Calculated properties

The reaction MoO2Cl2 → MoO2Cl2* (between the inhibitors) at a full inhibitor layer of butanoic acid (bound by nPrCOOH → C4H7O* + O* + ½ H2; 3.9 per nm²) on clean (110) facet of Mo (A = 1.54 nm² per cell) was studied in rev-vdW-DF2//r2SCAN+rVV10 (remark: not checked against measurements; a lower path may exist; the inhibitors move aside, over an unknown barrier; the top may be a constrained point on the way into the layer), where its transition-state energy relative to the separated reactants equals -0.17 eV and its activation barrier from the adsorbed state equals 0.72 eV.